With LAK on r²SCAN geometries, we obtain for a Zn atom (bonded to 4 O; 3.56 Å from the defect) at an O vacancy holding one H (charge -1; as H on metal; the missing O was bonded to 1 In, 1 Ga and 1 Zn; nearest metals Ga at 2.0 Å, In at 2.1 Å, Zn at 2.4 Å, In at 3.2 Å and Zn at 3.5 Å) in amorphous In-Ga-Zn oxide (In:Ga:Zn = 1:1:4) (remark: such values missed their lab check; a learned potential made the glass; it may ionize in a larger cell; metals trap two of the electrons, and in HSE06 such forms are almost never as stable as charge +1) a quadrupole coupling C_Q of ⁶⁷Zn of 29.2 MHz.
Calculations on a Zn atom (bonded to 4 O at 1.92 to 2.09 Å) in amorphous InGaZnO4 of low density (5.24 g/cm³) (defect-free, quenched sample 3) with LAK on r²SCAN geometries (remark: such values missed their lab check; a learned potential made the glass) yield a quadrupole coupling C_Q of ⁶⁷Zn of -21.1 MHz.
Calculations on a Zn atom (bonded to 4 O at 1.92 to 2.16 Å) in amorphous multicomponent oxide with In, Ga and Zn cations in a mole ratio of 2:1:1 (undefected host, quenched structure no. 2) with LAK on r²SCAN geometries (remark: such values missed their lab check; a learned potential made the glass; the sign means little, as η is near 1) yield a quadrupole coupling C_Q of ⁶⁷Zn of -26.6 MHz.
With LAK on r²SCAN geometries, we obtain for a Zn atom (bonded to 4 O; 2.96 Å from the defect) at an O vacancy (charge 0; the missing O was bonded to 1 In and 2 Zn; nearest metals Zn at 1.6 Å, Zn at 1.7 Å, In at 1.9 Å, Zn at 3.0 Å and Zn at 3.0 Å) in amorphous In-Ga-Zn oxide (In:Ga:Zn = 1:3:6) (remark: such values missed their lab check; a learned potential made the glass) a quadrupole coupling C_Q of ⁶⁷Zn of -18.6 MHz.
With r²SCAN, we obtain for a Zn atom (bonded to 5 O at 1.89 to 2.29 Å) in amorphous In-Ga-Zn oxide (In:Ga:Zn = 2:2:1) (defect-free, quenched sample 4) (remark: such values missed their lab check; a learned potential made the glass; the sign means little, as η is near 1) a quadrupole coupling C_Q of ⁶⁷Zn of 23.4 MHz and a field-gradient asymmetry η of 0.98.
Calculations on a Zn atom (bonded to 4 O at 1.93 to 1.98 Å) in amorphous In-Zn mixed oxide with a molar In-to-Zn ratio of 1:1 (undefected host, quenched structure no. 4) with r²SCAN with semicore states (remark: such values missed their lab check; a learned potential made the glass) yield a quadrupole coupling C_Q of ⁶⁷Zn of 17.3 MHz.
Calculations on a Zn atom (with a share of the trapped electrons; neighbours O at 1.94, 1.96 and 2.16 Å; nearest metal Zn at 2.53 Å; 2.77 Å from the defect) at interstitial H (charge -1; as a hydroxyl; nearest metals Ga at 2.5 Å, Zn at 2.8 Å, In at 2.9 Å, Ga at 3.0 Å and Zn at 3.3 Å) in amorphous multicomponent oxide with In, Ga and Zn cations in a mole ratio of 1:1:2 with LAK on r²SCAN geometries (remark: such values missed their lab check; a learned potential made the glass; metals trap two of the electrons, and in HSE06 such forms are almost never as stable as charge +1; includes a lasting rearrangement of the glass) yield a quadrupole coupling C_Q of ⁶⁷Zn of 22.9 MHz and a field-gradient asymmetry η of 0.76.
With LAK on r²SCAN geometries, we obtain for a Zn atom (bonded to 4 O; 2.68 Å from the defect) at interstitial H (charge +1; as a hydroxyl; nearest metals Zn at 2.7 Å, In at 2.7 Å, In at 2.9 Å, Zn at 3.0 Å and In at 3.2 Å) in amorphous In-Zn mixed oxide with a molar In-to-Zn ratio of 2:1 (remark: such values missed their lab check; a learned potential made the glass) a quadrupole coupling C_Q of ⁶⁷Zn of 29.4 MHz.
With r²SCAN with semicore states, we obtain for a Zn atom (bonded to 4 O at 1.99 to 2.07 Å) in amorphous multicomponent oxide with In, Ga and Zn cations in a mole ratio of 1:4:1 (undefected host, quenched structure no. 1) (remark: such values missed their lab check; a learned potential made the glass) a quadrupole coupling C_Q of ⁶⁷Zn of -20.3 MHz.
Calculations on a Zn atom (bonded to 5 O; 3.76 Å from the defect) at an O vacancy holding one H (charge -1; as H on metal; the missing O was bonded to 2 In and 2 Zn; nearest metals In at 1.3 Å, In at 1.7 Å, In at 2.8 Å, Zn at 3.8 Å and Ga at 3.8 Å) in amorphous In-Ga-Zn oxide (In:Ga:Zn = 3:1:2) with LAK on r²SCAN geometries (remark: such values missed their lab check; a learned potential made the glass; metals trap two of the electrons, and in HSE06 such forms are almost never as stable as charge +1) yield a quadrupole coupling C_Q of ⁶⁷Zn of 9.5 MHz.
Calculations on a Zn atom (bonded to 5 O; 3.87 Å from the defect) at interstitial H (charge +1; as a hydroxyl; nearest metals Ga at 2.4 Å, In at 2.4 Å, In at 2.7 Å, Zn at 2.8 Å and Zn at 3.0 Å) in amorphous In-Ga-Zn oxide (In:Ga:Zn = 2:1:2) with HSE06 on r²SCAN geometries (remark: such values missed their lab check; a learned potential made the glass) yield a quadrupole coupling C_Q of ⁶⁷Zn of -7.2 MHz.
Calculations on a Zn atom (bonded to 4 O; 2.60 Å from the defect) at interstitial H (charge +1; as a hydroxyl; nearest metals In at 2.5 Å, Zn at 2.6 Å, In at 2.8 Å, In at 2.8 Å and Zn at 2.8 Å) in amorphous multicomponent oxide with In, Ga and Zn cations in a mole ratio of 3:1:1 with HSE06 on r²SCAN geometries (remark: such values missed their lab check; a learned potential made the glass; includes a lasting rearrangement of the glass) yield a quadrupole coupling C_Q of ⁶⁷Zn of 23.4 MHz.
Calculations on a Zn atom (bonded to 4 O; 3.27 Å from the defect) at interstitial H (charge -1; as H on metal; nearest metals Zn at 1.6 Å, Ga at 2.6 Å, Zn at 2.6 Å, Zn at 3.0 Å and Ga at 3.1 Å) in amorphous Ga-Zn oxide (Ga:Zn = 1:1) with HSE06 on r²SCAN geometries (remark: such values missed their lab check; a learned potential made the glass; usually not the lowest form at this charge) yield a quadrupole coupling C_Q of ⁶⁷Zn of 21.0 MHz.
With HSE06 on r²SCAN geometries, we obtain for a Zn atom (bonded to 5 O; 3.18 Å from the defect) at interstitial H (charge -1; as H on metal; nearest metals In at 1.8 Å, Zn at 2.0 Å, In at 2.8 Å, Ga at 2.9 Å and Zn at 3.2 Å) in amorphous In-Ga-Zn oxide (In:Ga:Zn = 1:3:2) (remark: such values missed their lab check; a learned potential made the glass; usually not the lowest form at this charge) a quadrupole coupling C_Q of ⁶⁷Zn of -22.9 MHz.
Calculations on a Zn atom (bonded to 4 O; 3.70 Å from the defect) at an O vacancy holding one H (charge -1; as H on metal; the missing O was bonded to 1 In and 3 Zn; nearest metals Zn at 1.5 Å, Zn at 1.8 Å, In at 2.0 Å, Zn at 2.5 Å and Zn at 3.1 Å) in amorphous In-Zn oxide (In:Zn = 1:3) with r²SCAN (remark: such values missed their lab check; a learned potential made the glass; it may ionize in a larger cell; metals trap two of the electrons, and in HSE06 such forms are almost never as stable as charge +1) yield a quadrupole coupling C_Q of ⁶⁷Zn of 21.9 MHz and a field-gradient asymmetry η of 0.19.
With HSE06 on r²SCAN geometries, we obtain for a Zn atom (bonded to 4 O at 1.92 to 2.13 Å) in amorphous In-Zn oxide (In:Zn = 1:5) (defect-free, quenched sample 1) (remark: such values missed their lab check; a learned potential made the glass) a quadrupole coupling C_Q of ⁶⁷Zn of 30.7 MHz.
With HSE06 on r²SCAN geometries, we obtain for a Zn atom (bonded to 4 O at 1.90 to 2.08 Å) in amorphous Ga-Zn mixed oxide with a molar Ga-to-Zn ratio of 1:5 (undefected host, quenched structure no. 2) (remark: such values missed their lab check; a learned potential made the glass) a quadrupole coupling C_Q of ⁶⁷Zn of 27.5 MHz.
With HSE06 on r²SCAN geometries, we obtain for a Zn atom (bonded to 4 O at 1.95 to 1.99 Å) in amorphous In-Zn mixed oxide with a molar In-to-Zn ratio of 1:2 (undefected host, quenched structure no. 1) (remark: such values missed their lab check; a learned potential made the glass) a quadrupole coupling C_Q of ⁶⁷Zn of 6.8 MHz.
With HSE06 on r²SCAN geometries, we obtain for a Zn atom (bonded to 5 O; to 4 O without the defect; 3.92 Å from the defect) at interstitial H (charge -1; as a hydroxyl; nearest metals Zn at 2.4 Å, Zn at 2.5 Å, In at 2.6 Å, In at 2.6 Å and In at 3.1 Å) in amorphous multicomponent oxide with In, Ga and Zn cations in a mole ratio of 5:1:6 (remark: such values missed their lab check; a learned potential made the glass; it may ionize in a larger cell; metals trap two of the electrons, and in HSE06 such forms are almost never as stable as charge +1; includes a lasting rearrangement of the glass) a quadrupole coupling C_Q of ⁶⁷Zn of 18.4 MHz.
Calculations on a Zn atom (bonded to 4 O; to 5 O without the defect; 2.18 Å from the defect) at an O vacancy holding two H (charge +2; as one H on metal and a hydroxyl; the missing O was bonded to 1 In and 3 Zn; nearest metals Zn at 1.7 Å, Zn at 2.2 Å, Zn at 2.2 Å, In at 2.5 Å and Zn at 3.0 Å) in amorphous multicomponent oxide with In, Ga and Zn cations in a mole ratio of 2:1:3 with r²SCAN (remark: such values missed their lab check; a learned potential made the glass) yield a quadrupole coupling C_Q of ⁶⁷Zn of -18.3 MHz and a field-gradient asymmetry η of 0.64.
Calculations on a Zn atom (neighbours O at 1.90 and 1.90 Å; H at 1.61 Å; nearest metal Zn at 2.89 Å; 1.61 Å from the defect) at an O vacancy holding two H (charge 0; as two H on metals; the missing O was bonded to 1 Ga and 3 Zn; nearest metals Zn at 1.7 Å, Zn at 1.9 Å, Zn at 1.9 Å, Ga at 2.4 Å and In at 3.5 Å) in amorphous In-Ga-Zn oxide (In:Ga:Zn = 1:2:1) with LAK on r²SCAN geometries (remark: such values missed their lab check; a learned potential made the glass; includes a lasting rearrangement of the glass) yield a quadrupole coupling C_Q of ⁶⁷Zn of 50.1 MHz and a field-gradient asymmetry η of 0.19.